| formula | case | functional | remark | specific surface energy (mean of both faces, relative to the crystal and free HF and H2O at 0 K) [J/m^2] | ΔE vs. bulk m-phase (P21/c) and free HF and H2O at 0 K [meV per cation] | E(parent bulk) − E(monoclinic P21/c bulk) [meV per cation] |
|---|---|---|---|---|---|---|
| vacuum-separated Hf0.5Zr0.5O2 (001) slab containing 6 cation planes and constructed from the antipolar orthorhombic structure (space group Pbca) | 10.0 × 5.2 × 5.1 Å cell setting, Hf/Zr ordered in alternate layers, 2 O removed per 53 Å² of each surface and 2 F added per atom removed | one-shot HSE06 on r²SCAN+rVV10 orbitals and geometries | not checked against measurements | -0.08 | 34.1 | 55.1 |